Simulation summary

TiRuTe (space group F-43m) / DFT-r2SCAN / direction-averaged hole mass mh (harmonic mean): 0.563 m_e
NbMo2WSe8 (space group Pmm2), under biaxial strain of +1.5% in the (010) plane / GFN1-xTB (tight binding) / cell volume per atom: 19.4 Å^3/atom